Computed values

[r2SCAN+rVV10] amorphous HfO2 surface with 6.7 F atoms per nm², reaction MoCl5 → MoCl4* + Cl*, 1.19 nm² cell (remark: not checked against measurements; one patch of a glass that a learned potential made; the slab has a lower form): reaction energy with the products still adsorbed and the surface annealed, referenced to the separated reactants = -2.21 eV
[transition-state theory on rev-vdW-DF2//r2SCAN+rVV10] bare W(110), tris(methylcyclopentadienyl)yttrium adsorbed on a full inhibitor layer of (dimethylamino)trimethylsilane (bound by SiMe3(NMe2) → SiC5H14N* + ½ H2; 2.0 per nm²), less one molecule per cell,, 1.48 nm² cell, gas at 10 Pa (remark: not checked against measurements; with estimated vibrations): log10 θ_mol,eq (fractional, non-reactive) at 250 °C = 0.0